Computed values

cubic Co3NiAl4 [#229]; r²SCAN; density of states within about 0.2 eV of the Fermi level: 0.337 states/eV per atom; spin polarisation near the Fermi level: 45.73 %; largest spin moment on one atom: 0.631 μB